Simulation summary

Crystal; System; Functional; Average Bader charge of Zn [e]; Average Bader charge of Cd [e]; Average Bader charge of O [e]
cadmium-doped ZnO, rocksalt phase, doping level 25% of cation sites; cell and ions relaxed to zero stress, single Zn36Cd12O48 SQS cell; r2SCAN+rVV10; 1.32; 1.26; -1.31